DFT results

Within r2SCAN+rVV10, aluminum- and germanium-doped Pca2_1 Hf₀.₅Zr₀.₅O₂ with the two dopants on 12.5% and 6.25% of the cation sites respectively and 3.12% of the O sites vacant for charge compensation (stress-free, one quasi-random Hf13Zr13Al4Ge2O62 cell) (remark: the polar phase is strongly distorted) is found to have a mass density ρ of 7.451 g/cm3 and an effective infrared-active mode frequency of 298 cm-1.
Interstitial hydrogen (Hᵢ) in B-Nb₂O₅ was studied in DD-RSH-CAM (remark: a lower state may be missing; a further charge may be stable; not checked against measurements), where its highest stable defect charge state equals 1 e and its lowest stable charge state equals -1 e.
A manganese substitutional on gallium (Mn(Ga)) in beta-Ga₂O₃ (on the Ga site with 6 O neighbours at a mean 2.00 Å, net spin 3 μB at charge +1 and 4 μB at charge 0) was studied in DFT-r2SCAN (remark: such barriers missed their lab check, and real ones can be far lower), where its ΔEb for electron capture, q = +1 (classical, from potential energy curves along the configuration coordinate) equals 0.00 eV and its non-radiative electron-capture barrier by Marcus theory, starting from charge state +1 equals 0.00 eV.
Within r2SCAN+rVV10, polar orthorhombic (Pca21) Hf0.25Zr0.75O2 with uncompensated vacancies on 6.25% of the O sites (stress-free, one quasi-random Zr24Hf8O60 cell) is found to have a volume per cation of 33.47 Å^3 and a mean polar displacement of the anions from their fluorite sites of 0.307 angstrom.
The band of the bend of OH bonded to Ga (the lower in wavenumber of 2 such; 2 modes per cell) on GaN(0001), with OH on three in four of the top Ga atoms and H2O on the rest (1.0 nm² cell) was studied in r2SCAN+rVV10 (remark: not checked against measurements; the slab has an unscreened polarization field), where its per-cell infrared absorption intensity for light polarized normal to the surface equals 21 km/mol.
[In(C₂H₅O₇P₂)(OH)(H₂O)₃]⁻ dissolved in water (octahedral, singlet, ligand bound by 2 phosphoryl O, protonated at alcohol O and phosphoryl O; ligand, in any protonation state: 1-hydroxyethane-1,1-diphosphonate) was studied in ωB97M-V/SMD//B3LYP-D4 with no outer waters, where its HOMO energy level (E_HOMO) equals -9.473 eV, its lowest virtual orbital energy εL (possibly a diffuse state) equals 0.328 eV, its solvation free energy (continuum model) equals -381.7 kJ/mol and its dipole moment about the center of mass equals 14.38 D.
A Ga atom (bonded to 5 O; 3.40 Å from the defect) at an O vacancy (charge +2; the missing O was bonded to 2 In and 1 Zn; nearest metals In at 2.2 Å, In at 2.5 Å, Zn at 2.7 Å, Ga at 3.4 Å and Ga at 3.5 Å) in amorphous phase of In-Ga-Zn-O with 1:3:2 cation stoichiometry was studied in DFT-r2SCAN (remark: such values missed their lab check; a learned potential made the glass; includes a lasting rearrangement of the glass), where its ⁷¹Ga quadrupole coupling constant (C_Q) equals -20.0 MHz and its EFG asymmetry parameter η equals 0.29.
An O atom (neighbours Ga at 1.83 Å (which has 4 O), Ga at 1.85 Å (4 O), Zn at 1.99 Å (5 O); 2.86 Å from the defect) at an O vacancy holding one H (charge +1; as H on metal; the missing O was bonded to 1 In, 2 Ga and 1 Zn; nearest metals Zn at 1.9 Å, In at 2.0 Å, Ga at 2.4 Å, Ga at 2.9 Å and Ga at 3.2 Å) in amorphous phase of In-Ga-Zn-O with 1:2:1 cation stoichiometry was studied in HSE06 ΔSCF on r2SCAN geometries (remark: not checked against measurements; a learned potential made the glass; includes a lasting rearrangement of the glass; without the cell's charged background, about 0.2 eV higher per unit of positive charge), where its O 1s BE shift vs. mean O BE of the defect-free film equals 0.55 eV.
Within rev-vdW-DF2, the Mo_Cu defect 4.1 Å below the Cu(111) surface is found to have a vertical position of Mo above the clean surface's outermost atoms of -4.09 angstrom, an off-site relaxation distance of molybdenum of 0.06 angstrom, a shortest d(Mo–Cu) of 2.57 angstrom, a Bader charge on Mo of 0.48 e and a maximum host-atom displacement Δr_max of 0.09 angstrom.
Within r2SCAN+rVV10, the band of the bend of OH bonded to three In (the higher in wavenumber of 2 such; 3 modes per cell) at the reacting site before the step O-H* + HfCl4 → O-HfCl3* + HCl on hydroxylated bixbyite In₂O₃(111) surface with 3.4 bridging OH/nm² (1.8 nm² cell) (remark: not checked against measurements) is found to have a per-cell infrared absorption intensity for light polarized normal to the surface of 0.2 km/mol.
An O atom (bonded to 3 In; 3.12 Å from the defect) at interstitial H (charge -1; as H on metal; nearest metals In at 1.8 Å, In at 2.0 Å, Ga at 2.8 Å, Zn at 3.3 Å and Zn at 3.4 Å) in amorphous phase of In-Ga-Zn-O with 4:2:3 cation stoichiometry was studied in DFT-r2SCAN (remark: not checked against measurements; a learned potential made the glass; usually not the lowest form at this charge; includes a lasting rearrangement of the glass; without the cell's charged background, about 0.2 eV higher per unit of positive charge; with the core hole its sign may differ), where its initial-state O 1s binding energy relative to the average for oxygen in the defect-free film equals 0.10 eV and its O 1s binding energy shift in the initial-state approximation, relative to the same atom without the defect equals -0.19 eV.
MoOI₃* → MoI₃* + O* on the Si-terminated (101̄1) surface of hexagonal MoSi₂ was studied in rev-vdW-DF2 (remark: the saddle has no imaginary mode on a rigid slab), where its transition-state Mo–O bond length for the bond being broken equals 2.40 angstrom, its net Bader charge on the adsorbate in the activated complex equals -2.00 e and its ZPE correction to the forward barrier equals -0.02 eV.